DFT-r2SCAN predicts that ScMgRuH$_6$ in F$\bar{4}$3m, no. 216 has an energy above the convex hull of competing phases of 47 meV/atom and a N(E$_F$) of 0.32 per eV per atom.
DFT-r2SCAN gives Ca$_4$DyO$_5$ in I4/m, no. 87 an energy above the convex hull of competing phases of 59 meV/atom and a N(E$_F$) of 0.18 per eV per atom.
DFT-r2SCAN predicts that BaSbO3 in R-3 has an energy above the convex hull of competing phases of 69 meV/atom.
r2SCAN+rVV10 gives Bi$_6$CdTe$_4$ in P3m1, no. 156 (remark: with spin-orbit coupling) an energy above the convex hull of competing phases of 33 meV/atom.
DFT-r2SCAN predicts that BaIr$_2$P$_2$ in P3$_2$21, no. 154 (remark: with spin-orbit coupling) has an energy above the convex hull of competing phases of 32 meV/atom.
r2SCAN+U predicts that Bi8Fe5Cr3O24 in P1 has an energy above the convex hull of competing phases of 14 meV/atom.
DFT-r2SCAN gives CsMg$_6$Al$_5$Te$_{14}$ in P1, no. 1 an energy above the convex hull of competing phases of -5 meV/atom.
r2SCAN+rVV10 gives NaGaBiSb$_3$ in Pnma, no. 62 an energy above the convex hull of competing phases of 29 meV/atom.
r2SCAN+rVV10 predicts that MgGa$_2$GeN$_4$ in Cmc2$_1$, no. 36 has an energy above the convex hull of competing phases of 25 meV/atom.
r2SCAN+U gives Cs4KBaNi6O12 in P-1 an energy above the convex hull of competing phases of 42 meV/atom.
DFT-r2SCAN predicts that Zr$_4$RhN$_2$ in I4/mmm, no. 139 has an energy above the convex hull of competing phases of 71 meV/atom.
r2SCAN+rVV10 predicts that YCo$_4$Sn$_3$Sb$_9$ in R3, no. 146 has an energy above the convex hull of competing phases of 42 meV/atom.